With GGA-PBEsol, we obtain for Nb2MoGa2 (P4/mbm) a ΔH_f of -0.31 eV per atom.
Calculations on Li6Sn2SiF18 (P3) with PBEsol+D3 (remark: doubtful: it includes the strain energy of another functional's geometry) yield a ΔH_f of -2.90 eV per atom.